{"compound": "tetragonal Lu₂Pd₂In", "space_group": "P4/mbm, No. 127", "system": "r2SCAN structure", "method": "LAK + Boltzmann transport with a constant mean free path", "remark": "the same calculation in r2SCAN missed its lab check", "apparent Hall density at T = 295 K based on the magnitude of the average RH [×10²² cm⁻³]": 2.05, "μ_Hall/ℓ (T = 295 K, MFP ℓ in nm) [cm² V⁻¹ s⁻¹]": 1.41}
{"compound": "tetragonal V₃B₂", "space_group": "P4/mbm, No. 127", "system": "r2SCAN structure", "method": "r²SCAN + Boltzmann transport with a constant mean free path", "remark": "this method missed its lab check", "apparent Hall density at T = 295 K based on the magnitude of the average RH [×10²² cm⁻³]": 2.31, "μ_Hall/ℓ (T = 295 K, MFP ℓ in nm) [cm² V⁻¹ s⁻¹]": 1.96}